Task: estimate the PBEsol result for SnGe2SiO8 in C2, no. 5 (-3% biaxial strain parallel to (100)).
Answer: E(ε) − E(0) 4.061 meV/atom and mean in-plane stress σ∥ (positive = tensile) -1.157 GPa

Q: What does PET-MAD-S 1.6+D3(BJ) (machine-learned potential) give for Sc3AlN4 in R-3m, no. 166 (-0.8% uniaxial strain parallel to [0001])?
A: The E(ε) − E(0) is 0.904 meV/atom and the tension-positive uniaxial stress is -3.570 GPa.

Q: What does Stillinger-Weber (force field) give for ZnSe (-1.2% uniaxial strain parallel to [110])?
A: The E(ε) − E(0) is 0.729 meV/atom and the tension-positive uniaxial stress is -0.811 GPa.

Q: What does PET-MAD-S 1.6 (machine-learned potential) give for W2CoPtP2 in Pmn21 (-1.5% biaxial strain in the (001) plane)?
A: The E(ε) − E(0) is 6.662 meV/atom and the mean in-plane stress σ∥ (positive = tensile) is -5.349 GPa.

Q: What does PET-MAD-S 1.6 (machine-learned potential) give for RuPdZnPb in P4mm, no. 99 (+1.6% biaxial strain parallel to (001))?
A: The E(ε) − E(0) is 5.637 meV/atom and the mean in-plane stress σ∥ (positive = tensile) is 3.486 GPa.

Task: estimate the MACE-MPA-0 (machine-learned potential) result for Ag2PdSn in Pm, no. 6 (-1% uniaxial strain parallel to [001]).
Answer: E(ε) − E(0) 0.432 meV/atom and tension-positive uniaxial stress -0.770 GPa

Q: What does PBE give for Sn5STe4 in I4/mmm, no. 139 (+0.5% biaxial strain parallel to (001))?
A: The E(ε) − E(0) is 0.551 meV/atom and the mean in-plane stress σ∥ (positive = tensile) is 0.570 GPa.

Q: What does MACE-MPA-0 (machine-learned potential) give for ReMoO5 in Cc, no. 9 (-2% biaxial strain parallel to (100))?
A: The E(ε) − E(0) is 7.520 meV/atom and the mean in-plane stress σ∥ (positive = tensile) is -5.144 GPa.

Task: estimate the PET-OMat-S (machine-learned potential) result for Ag3Cu3Sn2 in Pm, no. 6 (+2% biaxial strain parallel to (001)).
Answer: E(ε) − E(0) 2.432 meV/atom and mean in-plane stress σ∥ (positive = tensile) 1.098 GPa

Q: What does PET-MAD-S 1.6 (machine-learned potential) give for Pb2CGe in Cm, no. 8 (-2% biaxial strain parallel to (100))?
A: The E(ε) − E(0) is 4.992 meV/atom and the mean in-plane stress σ∥ (positive = tensile) is -1.647 GPa.

Q: What does r²SCAN give for a two-dimensional structure of HfSe2 (isotropic in-plane strain of +1.6%)?
A: The E(ε) − E(0) is 4.741 meV/atom and the average in-plane stress σ2D (+ tensile, − compressive) is 1.342 N/m.

Q: What does PBEsol+U give for macedonite (PbTiO3) ((001) biaxial strain, ε∥ = +2.4%, ε⊥ = 0)?
A: The E(ε) − E(0) is 15.00 meV/atom and the mean in-plane stress σ∥ (positive = tensile) is 7.588 GPa.

Q: What does PET-OMAD-S (machine-learned potential) give for MgO2 in R-3m, no. 166 (+5.4% shear deformation between [1-100] and [0001])?
A: The E(ε) − E(0) is 5.447 meV/atom and the shearing stress (τ) is 3.239 GPa.

Task: estimate the rev-vdW-DF2 result for Pt3TeSe5 in P3m1, no. 156 (+2.4% biaxial strain parallel to (0001)).
Answer: E(ε) − E(0) 12.12 meV/atom and mean in-plane stress σ∥ (positive = tensile) 3.801 GPa

Q: What does rVV10 give for HfSnS2Se2 in P3m1, no. 156 (-1.5% uniaxial strain parallel to [11-20])?
A: The E(ε) − E(0) is 1.894 meV/atom and the tension-positive uniaxial stress is -1.635 GPa.

Task: estimate the PET-OMAD-S (machine-learned potential) result for MgPb4S3Se2 in Cm, no. 8 (+4.5% shear deformation between [001] and [010]).
Answer: E(ε) − E(0) 6.498 meV/atom and shearing stress (τ) 1.824 GPa